compound; space group; case; theory; remark; energy of formation [eV]
trigonal Bi₂K₂Rb₃Cs; P3m1; neutral antisite potassium on the rubidium sublattice (next to 4 Bi, 1 Cs, 3 K and 3 Rb), 32-atom cell, chemical potentials of the pure elements; PET-OMat-S (machine-learned potential); -; -0.02
monoclinic ordered MoS₀.₂₅Se₀.₂₅Te₁.₅; Cm, #8; neutral antisite Te on the Mo sublattice (TeMo) (site 3 of 4), 24-atom cell, from the pure elements; optB88-vdW; doubtful: it includes the strain energy of another functional's geometry; 3.73
hexagonal Ca₂RhIn₃; P6₃/mmc, #194; neutral Ca monovacancy (VCa), 36-atom cell, from the pure elements; BEEF-vdW; doubtful: it includes the strain energy of another functional's geometry; 1.78
monoclinic Ga₄Al₂N₃P₃; P2, #3; neutral P monovacancy (VP) (next to 2 Al and 2 Ga), 24-atom cell, from the pure elements; DFT (PBEsol); -; 1.27